Calculated properties

r²SCAN+SOC predicts that Al₂InPAs₂ (Immm, No. 71) (at the lattice parameters of GaAl₂PAs₂) has a density of states within about 0.2 eV of the Fermi level of 0.317 states/eV per atom.